Simulation summary

LAK gives the (11-20) surface of NaInSe2 (R-3m) (4.0 Å film) a conduction band minimum below the vacuum level of 3.11 eV.

BEEF-vdW gives the (010) surface plane of triclinic ordered In0.5Ga0.5BAs2 (P1, triclinic) (5.5 Å film) a conduction band minimum below the vacuum level of 5.24 eV.

DFT-r2SCAN gives the (11-20) surface plane of rhombohedral Ra2AsI (R-3m, rhombohedral) (4.9 Å film) a conduction band minimum below the vacuum level of 1.67 eV.

DFT (LDA) gives a sheet of monoclinic AgCrP2S6 (P2/c, monoclinic) (2 layers) (remark: not the ground state) a conduction band minimum below the vacuum level of 5.16 eV.

r²SCAN+D4 predicts that the (11-20) surface plane of hexagonal Rb2NaAs (P63/mmc, hexagonal) (10.8 Å film) has a conduction band minimum below the vacuum level of 2.24 eV.

sX-LDA predicts that the (11-20) surface plane of trigonal PbCdSnS3 (P3m1, trigonal) (8.1 Å film) has a conduction band minimum below the vacuum level of 3.41 eV.

WC predicts that the (100) surface plane of tetragonal ordered In0.2Al0.8P0.2Sb0.8 (I-4, tetragonal) (9.6 Å film) has a conduction band minimum below the vacuum level of 4.27 eV.

DFT-HSE06 gives the (11-20) surface plane of hexagonal Si3C (P-6m2, hexagonal) (8.5 Å film) a conduction band minimum below the vacuum level of 4.51 eV.

DFT-HSE06 predicts that a sheet of WSSe has a conduction band minimum below the vacuum level of 3.67 eV.

DFT (LDA) gives the (001) surface plane of orthorhombic ScAsSe (Pnma, orthorhombic) (9.0 Å film) a conduction band minimum below the vacuum level of 4.74 eV.

HSE12s gives the (010) surface of SrAuP (Cmc21) (11.5 Å film) a conduction band minimum below the vacuum level of 3.82 eV.

HISS+SOC predicts that the (100) surface plane of orthorhombic Rb2MgHF3 (Immm, orthorhombic) (4.0 Å film) has a conduction band minimum below the vacuum level of 0.49 eV.

DFT-HSE06 predicts that the (100) surface plane of tetragonal Ca4BiTe2Br (I4/mmm, tetragonal) (6.3 Å film) has a conduction band minimum below the vacuum level of 2.43 eV.

SG4 gives the (010) surface plane of rhombohedral CsPbAs (R3m, rhombohedral) (10.9 Å film) a conduction band minimum below the vacuum level of 2.26 eV.

optB88-vdW gives the (010) surface plane of monoclinic In3Al2N3P2 (Cm, monoclinic) (7.2 Å film) a conduction band minimum below the vacuum level of 4.30 eV.

DFT-HSE06 gives the (010) surface plane of orthorhombic Pb3CdSeTe3 (Amm2, orthorhombic) (17.6 Å film) a conduction band minimum below the vacuum level of 3.64 eV.

DFT-r2SCAN gives the (010) surface plane of monoclinic ordered Cd0.8Zn0.2Te (Cm, monoclinic) (9.0 Å film) a conduction band minimum below the vacuum level of 3.62 eV.

DFT-HSE06 predicts that a (10-10) film of BaO (about 8 Å thick, with Sr for the outermost Ba) has a conduction band minimum below the vacuum level of 1.22 eV.

BEEF-vdW predicts that the (010) surface plane of monoclinic CuGaSTe (Cc, monoclinic) (12.0 Å film) has a conduction band minimum below the vacuum level of 4.13 eV.

DFT-HSE06 predicts that the (100) surface plane of tetragonal CsTl2NbTe4 (I-42m, tetragonal) (12.3 Å film) has a conduction band minimum below the vacuum level of 3.73 eV.

DFT-r2SCAN predicts that the (11-20) surface of CaHgO2 (P63/mmc) (7.1 Å film) has a conduction band minimum below the vacuum level of 2.31 eV.

DFT-HSE06 predicts that the (100) surface plane of orthorhombic Mg2MnSe3 (Imm2, orthorhombic) (4.2 Å film) (remark: not the ground state) has a conduction band minimum below the vacuum level of 3.16 eV.

DFT-r2SCAN gives the (010) surface plane of monoclinic Bi3AsSe3 (P21/m, monoclinic) (6.3 Å film) a conduction band minimum below the vacuum level of 4.70 eV.

DFT-r2SCAN predicts that the (11-20) surface plane of rhombohedral ordered In0.25Al0.75P0.5Sb0.5 (R3m, rhombohedral) (10.5 Å film) has a conduction band minimum below the vacuum level of 4.24 eV.

TASK predicts that the (11-20) surface plane of trigonal LaMnSbO6 (P312, trigonal) (10.2 Å film) has a conduction band minimum below the vacuum level of 4.89 eV.

DFT-PBEsol predicts that the (001) surface plane of scheelite-type LuPO4 (8.2 Å film) has a conduction band minimum below the vacuum level of 2.34 eV.

r²SCAN+rVV10 predicts that the (010) surface plane of orthorhombic Tl4InI5 (Immm, orthorhombic) (6.9 Å film) has a conduction band minimum below the vacuum level of 2.32 eV.

EV93 predicts that the (100) surface plane of tetragonal Li2HgSiSe4 (I-42m, tetragonal) (8.6 Å film) has a conduction band minimum below the vacuum level of 3.91 eV.

DFT-HSE06 gives the (001) surface of TaO2 (P21/c) (5.1 Å film) a conduction band minimum below the vacuum level of 3.65 eV.

HISS predicts that the (100) surface plane of tetragonal ordered ZnS0.8Te0.2 (I-4, tetragonal) (17.4 Å film) has a conduction band minimum below the vacuum level of 3.64 eV.

HISS gives a neutral vacancy on the nitrogen sublattice in a sheet of PdN2O6 (36-atom cell) (remark: doubtful) a conduction band minimum below the vacuum level of 5.26 eV.

DFT-PBEsol gives the (100) surface of CdHg4S2Se3 (I-4m2) (8.5 Å film) a conduction band minimum below the vacuum level of 4.74 eV.